First-principles data

| compound | case | method | remark | ¹¹⁵In quadrupolar coupling constant C_Q [MHz] |
|---|---|---|---|---|
| amorphous form of InGaZnO4 | In atom (bonded to 6 O; 2.60 Å from the defect) at an O vacancy holding two H (charge +2; as one H on metal and a hydroxyl; the missing O was bonded to 2 Ga and 1 Zn; nearest metals Ga at 1.8 Å, Ga at 1.9 Å, Zn at 2.5 Å, Zn at 3.9 Å and Ga at 3.9 Å) | HSE06 on r2SCAN geometries | such values missed their lab check, which had only other elements; a learned potential made the glass | -188 |